crystal & system & method & remark & net Ir growth per cycle (400 °C) [atoms/nm²] \\
\hline
thermal ALD of Ir on Ir(111) from Ir(EtCp)(cod), then CH3CH2I, then H2 & doses: 10 Pa for 2 s then 100 Pa for 10 s then 100 Pa for 10 s, with 5 s purges, cod: 1,5-cyclooctadiene & a mean-field microkinetic model on rev-vdW-DF2 (worse than guessing on published processes) & this model missed its lab check; the model has no sink for the precursor's carbon, so any that stays limits growth; by-products leave only because the model's crowding weakens their binding; self-limited growth, with solid C favoured & 0.88 \\